First-principles data

r²SCAN + spin-orbit coupling gives rocksalt strontium monosulfide in Fm-3m, #225 a valence-band split-off energy of 0.10 eV, a SOC-induced valence-band spin splitting of 0.00 meV, a valence-band spin-splitting coefficient α of 0.00 eV Å, a spin-splitting energy ΔE (CB) of 0.00 meV and a CB spin-splitting coefficient α of 0.00 eV Å.
r²SCAN + spin-orbit coupling gives tetragonal BaLaF₅ in P4/mmm, #123 a valence-band split-off energy of 0.12 eV, a SOC-induced valence-band spin splitting of 0.00 meV, a valence-band spin-splitting coefficient α of 0.00 eV Å, a spin-splitting energy ΔE (CB) of 0.00 meV and a CB spin-splitting coefficient α of 0.00 eV Å.